Computed values

Task: estimate the optB88-vdW result for PdAu [Pmma, orthorhombic].
Answer: density of states within about 0.2 eV of the Fermi energy 0.736 states/eV per atom and average electron speed at the Fermi level 3.665 10⁵ m/s

Q: What does optB88-vdW give for a (101̄0)-oriented surface of Ca₃ZnAl₃Ge₂ [P6̄2m, hexagonal] (film thickness 6.0 Å)?
A: The density of states within about 0.2 eV of the Fermi energy is 0.877 states/eV per atom.

Q: What does GGA-PBEsol give for PtCuGa₄ [P4/mmm, tetragonal]?
A: The density of states within about 0.2 eV of the Fermi energy is 0.323 states/eV per atom.

Task: estimate the r2SCAN+D3(BJ)-ATM+SOC result for a (010)-oriented surface of Pd₅Ag [Cmmm, orthorhombic] (film thickness 5.9 Å) (remark: doubtful).
Answer: density of states within about 0.2 eV of the Fermi energy 1.386 states/eV per atom

Task: estimate the r²SCAN result for a (010)-oriented surface of Zr₂NiCu [P2₁/m, monoclinic] (film thickness 6.2 Å).
Answer: density of states within about 0.2 eV of the Fermi energy 0.993 states/eV per atom

Q: What does GGA-PBEsol give for the (100) surface of LaZr2Ir2 [I4/mmm] (6.8 Å film)?
A: The density of states within about 0.2 eV of the Fermi energy is 1.167 states/eV per atom.

Q: What does HSE give for the (001) surface of BaMgAg [Pnma] (9.0 Å film) (remark: doubtful)?
A: The density of states within about 0.2 eV of the Fermi energy is 0.625 states/eV per atom.

Task: estimate the DFT-LDA result for a (100)-oriented surface of ThNiSi [I4₁md, tetragonal] (film thickness 8.1 Å).
Answer: density of states within about 0.2 eV of the Fermi energy 0.825 states/eV per atom

Q: What does HSE give for a (001)-oriented surface of YbPtGe [Pnma, orthorhombic] (film thickness 3.7 Å)?
A: The density of states within about 0.2 eV of the Fermi energy is 0.335 states/eV per atom.

Task: estimate the r²SCAN result for a (112̄0)-oriented surface of Ca₂Mg₂Cu [R3̄m, rhombohedral] (film thickness 10.4 Å).
Answer: density of states within about 0.2 eV of the Fermi energy 0.710 states/eV per atom

Q: What does GGA-PBEsol give for a (110)-oriented surface of MnCo₃Al₄ [P4/mmm, tetragonal] (film thickness 10.0 Å)?
A: The density of states within about 0.2 eV of the Fermi energy is 0.608 states/eV per atom, the spin polarization near E_F is -13.34 % and the maximum spin magnetic moment on a single atom is 2.799 μB.

Q: What does DFT-LDA give for gamma-ZrH?
A: The density of states within about 0.2 eV of the Fermi energy is 0.552 states/eV per atom.